Computed values

According to r²SCAN, Au [Fm-3m] (in shear on (111) along [11-2], other stresses relaxed) has a length of the most stretched Au–Au bond at 14% shear strain of 3.133 angstrom and a length of the most stretched Au–Au bond at 17.5% shear strain of 3.197 angstrom.